Within r2SCAN, Ba2YCu4O8 (Cmmm) (remark: doubtful: it includes the strain energy of another functional's geometry) is found to have a formation energy of -1.9 eV per atom. BiSnNiAu (P3m1, No. 156) was studied in PBEsol, where its formation energy equals -0.2 eV per atom. Within LDA, Mo3SnSe2Te6 (Cm, No. 8) (remark: doubtful: it includes the strain energy of another functional's geometry) is found to have a formation energy of -0.2 eV per atom. Within r2SCAN, Au5As (R32, No. 155) (remark: doubtful: it includes the strain energy of another functional's geometry) is found to have a formation energy of 0.1 eV per atom. Within PBE, Tb2Fe3MnGe4 (P-4m2) is found to have a formation energy of -0.5 eV per atom. Within r2SCAN+D3(BJ), BiTaC2 (P63mc) is found to have a formation energy of 0.6 eV per atom. Within r2SCAN, Zn2SeTe (P3m1) is found to have a formation energy of -0.7 eV per atom. GeZrCSn (P3m1) was studied in WC (remark: doubtful: it includes the strain energy of another functional's geometry), where its formation energy equals 0.4 eV per atom. 312 MAX phase Ti3C2Sn was studied in PBE (remark: doubtful: it includes the strain energy of another functional's geometry), where its formation energy equals -0.8 eV per atom. HfVCN (R3m) was studied in r2SCAN (remark: doubtful: it includes the strain energy of another functional's geometry), where its formation energy equals -1.2 eV per atom. PdFeMn (Fmm2, No. 42) was studied in MACE-MPA-0 (machine-learned potential), where its formation energy equals 0.0 eV per atom. Ge2AlTaO6 (Fm-3m, No. 225) was studied in PBE (remark: doubtful: it includes the strain energy of another functional's geometry), where its formation energy equals -1.9 eV per atom.